DFT results

W2GeSi3 (P21/m), (100) surface, 9.1 Å film by HSE06 (remark: doubtful: it includes the strain energy of another functional's geometry) -> γ<sub>surf</sub> 2.57 J m-2
ordered In<sub>0.5</sub>Al<sub>0.5</sub>N (Pmn2<sub>1</sub>), neutral N interstitial (N<sub>i</sub>), 32-atom supercell, elemental reference states by LDA (remark: doubtful: it includes the strain energy of another functional's geometry) -> defect formation enthalpy ΔH<sub>f</sub> 3.27 eV
HfN<sub>6</sub>Nb<sub>4</sub>Ta (P-6m2) by PBEsol -> electronic DOS in a window of about ±0.4 eV centered on the Fermi energy 0.241 states/eV per atom
Mg3Ga2Si3N8 (P-4), Al substituting for Ga (site 1 of 2), 1 in 4 by r²SCAN -> calculated largest E<sub>g</sub> near the Fermi energy 3.453 eV, calculated occupied-unoccupied gap 3.453 eV
antiperovskite Sc3InN (Pm-3m), Zn substituting for In, 1 in 7 by r²SCAN -> lattice parameter a 4.444 angstrom, doped-site bond distance d<sub>avg</sub>, averaged over the 12 nearest neighbours 3.108 angstrom, relative change in volume per atom -0.694 %
BaPt2Zn4 (P42/mnm), (100) surface, 3.9 Å film by PBEsol -> calculated band gap 0.00 eV
CoO<sub>6</sub>Te<sub>2</sub>Zn (P2<sub>1</sub>/c) by r²SCAN+rVV10 -> maximum spin magnetic moment on a single atom 2.622 μ_B, mixing enthalpy with respect to Pnma CoTeO<sub>3</sub> and Pnma ZnTeO<sub>3</sub> -0.085 meV/atom
gadolinium oxytelluride (Gd<sub>2</sub>O<sub>2</sub>Te) (I4/mmm), (101) facet, thickness t = 3.7 Å by EV93 -> net spin moment 2.80 μB/atom